In experiments on bulk PbS (NaCl type, Fm-3m), the band gap is 0.42 eV (300 K, direct). Calculations on the (001) surface of galena (PbS) (Fm-3m) (8.9 Å film) with LDA yield a calculated band gap of 0.8 eV.

With optB86b-vdW, we obtain for a nanosheet of indium monosulfide an electron affinity χ of 4.8 eV.